Computed values

When Mo3Co2Cu3 (R32) is calculated with DFT (LDA) (remark: doubtful: it includes the strain energy of another functional's geometry), the E_f is 0.33 eV atom⁻¹. We ran DFT (LDA) on RbCN (Pmmn) and found that its transverse elastic wave velocity in the polycrystal is 1.386 km/s and its Debye temperature from elastic constants is 162.6 K.